Computed values

Within DFT (r2SCAN), cubic C (#227) (under (111)[-1-12] shear, all other stress components relaxed) is found to have a G (small strain) of 525 GPa.
Interstitial F next to interstitial O in 4H-SiC (P63mc) (4H polytype, charge 0, spin 1/2, about Cs symmetry, nucleus: C with 4 Si at 1.89 to 1.91 Å, 2.79 Å from the atom with the most spin) was studied in r2SCAN on HSE06 geometries (remark: this charge is never the stable one), where its spin density integrated over the atom's Voronoi cell equals 0.089 electrons.